TiNb₂AuN [P4/mmm, no. 123] was studied in DFT-r2SCAN, where its unscreened plasma energy of the conduction electrons equals 2.83 eV, its lowest principal unscreened plasma frequency equals 2.62 eV, its position of the lowest plasmon resonance equals 13.41 eV, its total solar absorptance of an opaque surface equals 41 %, its visible light transmittance of a 10 nm film equals 18 % and its bandwidth of hyperbolic dispersion equals 0.00 eV.

Within r²SCAN+rVV10, Fr₅O₆At [C2/m, no. 12] is found to have an average electron effective mass of 0.45 m_e.

Within DFT-r2SCAN, FeNiB [Pnma] is found to have a main component V_zz of the EFG tensor at Fe of -1.88 ×10²¹ V/m², an asymmetry parameter η of the Fe EFG tensor of 0.59, a main component V_zz of the EFG tensor at Ni of 1.45 ×10²¹ V/m², an asymmetry parameter η of the Ni EFG tensor of 0.31, a modulus of the nickel nuclear quadrupole coupling e²Qq/h of 5.70 MHz and a highest nuclear quadrupole resonance frequency of nickel of 2.90 MHz.

Within DFT-r2SCAN, Ti2NbSnN [Cmcm] is found to have a main component V_zz of the EFG tensor at Ti of 2.33 ×10²¹ V/m², an asymmetry parameter η of the Ti EFG tensor of 0.02, a modulus of the titanium nuclear quadrupole coupling e²Qq/h of 13.9 MHz, a highest nuclear quadrupole resonance frequency of titanium of 2.98 MHz, a main component V_zz of the EFG tensor at Nb of 13.5 ×10²¹ V/m² and an asymmetry parameter η of the Nb EFG tensor of 0.29.

Within r²SCAN+U, SrFeF4 [I4/mcm] is found to have a volume per atom of 14.7 Å^3/atom.

Within DFT-r2SCAN, Ti2VAu [P4/mmm] is found to have a Fermi-level density of states g(E_F) in the presence of SOC of 0.79 per eV per atom.

Within r²SCAN+U, rubidium hexafluorouranate(IV) [Cmcm, no. 63] is found to have an absolute local spin moment on U including SOC of 1.58 Bohr magnetons and a total spin moment (SOC included) of 1.90 μB per formula unit.

MnNi₆Ga [P4/mmm, no. 123] was studied in DFT-r2SCAN, where its magnetisation μ_0M equals 0.86 T and its spin polarisation P(E_F) equals -22 %.

K₂TiGeS₅ [Cmc2₁, no. 36] was studied in r²SCAN+rVV10, where its ΔE_hull equals 39 meV per atom, its cohesive energy equals 4.12 eV per atom and its D_calc equals 2.74 g/cm³.

Nb₅Ge₃C [P6₃/mcm, no. 193] was studied in DFT-r2SCAN, where its free-carrier plasma frequency equals 2.68 eV, its r.m.s. Fermi speed equals 3.36 ×10⁵ m/s, its bulk resistivity × electron mean free path equals 24.7 ×10⁻¹⁶ Ω m², its smallest intraband plasma frequency equals 2.41 eV, its largest principal plasma frequency equals 3.14 eV and its product of bulk resistivity and mean free path (ρ_0λ) along the optimal axis equals 18.2 ×10⁻¹⁶ Ω m².

Within DFT-r2SCAN, SrZn3Al [I4mm] is found to have an average QTAIM charge of Sr of 1.36 e, an average QTAIM charge of Zn of -0.58 e and an average QTAIM charge of Al of 0.39 e.

Within DFT-r2SCAN, BaAgCd₂F₈ [P1̄, no. 2] is found to have a splitting between the top valence band and the next same-spin band of 0.75 eV.